| crystal | symmetry | system | method | remark | surface energy [J/m2] | expt. |
|---|---|---|---|---|---|---|
| (11$\bar{2}$0)-oriented ZrSiC$_2$ surface | P6$_3$mc, #186 | 4.9 Å thick film | DFT (PBE) | doubtful: it includes the strain energy of another functional's geometry | 1.51 | - |
| (010)-oriented ordered Ga$_{0.25}$Al$_{0.75}$P$_{0.25}$As$_{0.75}$ surface | Cm, #8 | 4.0 Å thick film | WC | - | 0.67 | - |
| (0001)-oriented hcp Ag surface | P6$_3$/mmc, #194 | 11.7 Å thick film | PBE+D3(BJ) | doubtful: it includes the strain energy of another functional's geometry | 1.39 | Ag (Fm-3m): mean surface energy = 1.14 J/m² (crystal-vapor) |
| (100)-oriented MnP-type NiSi surface | Pnma, #62 | 7.8 Å thick film | DFT (PBE) | - | 2.09 | - |
| mohite (Cu$_2$SnS$_3$) | - | (010) surface, 11.4 Å thick film | SCAN | doubtful: it includes the strain energy of another functional's geometry | 0.52 | - |
| Lu2S3 | R-3c | (0001) surface, 12.0 Å film | r2SCAN+D4 | doubtful: it includes the strain energy of another functional's geometry | 0.45 | - |
| LaYAl6 | P-6m2 | (11-20) surface, 6.4 Å film | SevenNet-l3i5 (machine-learned potential) | - | 0.87 | - |
| (11$\bar{2}$0)-oriented Al$_3$B$_2$P$_2$As$_3$ surface | R3m, #160 | 7.5 Å thick film | DFT (PBE) | - | 0.66 | - |
| (10$\bar{1}$0)-oriented Li$_6$AgZn surface | R$\bar{3}$m, #166 | 5.2 Å thick film | PET-OMat-S (machine-learned potential) | - | 0.53 | - |
| (100)-oriented ordered W$_{0.4}$Mo$_{0.6}$ surface | C2/m, #12 | 6.4 Å thick film | PET-MAD-S 1.6 (machine-learned potential) | - | 3.36 | - |
| (100)-oriented SrSnP surface | P4/nmm, #129 | 8.6 Å thick film | SevenNet-l3i5 (machine-learned potential) | - | 0.57 | - |
| (001)-oriented Ag$_2$CuAl$_2$ surface | Immm, #71 | 20.4 Å thick film | PET-MAD-S 1.6 (machine-learned potential) | - | 1.24 | - |